Simulation summary

| Compound | System | Method | Number of H-bonds donated by the solute to the outer waters |
|---|---|---|---|
| MoO3(C6H5O)(OH)²⁻ (aq) | trigonal bipyramidal, singlet, ligand bound by 1 phenolic O; ligand, in any protonation state: phenolate | B3LYP-D4/C-PCM with 12 explicit outer waters | 0.00 |